Simulation summary

| compound | case | functional | remark | ionisation energy (vertical) [eV] | adiabatic ionization energy [eV] |
|---|---|---|---|---|---|
| gaseous ZnH(tBu) | name: (tert-butyl)hydridozinc | PBE0-D3(BJ)//ωB97X-D3(BJ) | not checked against measurements | 8.48 | 7.82 |